Calculated properties

Compound  System  Functional  Remark  Result
elementary step cyclo[C(CH3)CHCCHCH]* → cyclo[C(CH2)CHCCHCH]* + H* on D0₂₃-type ZrAl3(110) with Al termination  -  RPBE//rev-vdW-DF2  not checked against measurements  reaction energy for separately adsorbed reactants and products 0.70 eV
(001) surface of monoclinic HfO2, hydroxylated with 7.6 bridging OH per nm²  reaction O-TaCl4* + H2O → O-TaCl3(OH)* + HCl (co-reactant's ligand exchange; following O-H* + TaCl5 → O-TaCl4* + HCl; the grafted Ta is bonded to two O of the surface), 1.06 nm² supercell  rev-vdW-DF2//r2SCAN+rVV10  not checked against measurements; other bonds change too  ΔE_rxn (separated reactants → separated products) 0.24 eV
bimolecular surface reaction of RhCl(CO)2 and BH2 adsorbates to Rh(CO)2 and BH2Cl adsorbates on the (100) face of rhodium  -  RPBE//rev-vdW-DF2  this method puts whole depositions too far uphill  reaction energy for separately adsorbed reactants and products 0.60 eV
the reaction SiH2Cl2* → SiH2Cl* + Cl* on Si-terminated tetragonal WSi2(112) precovered with 6.4 Br per nm²  1.24 nm² cell  optB88-vdW//rev-vdW-DF2  not checked against measurements; the surface itself rearranges; an adsorbed state may be short-lived; the layer rearranges into a higher form than its reference, and a lower one may exist; the layer has a lower arrangement that the search missed  reaction energy for separately adsorbed reactants and products -0.02 eV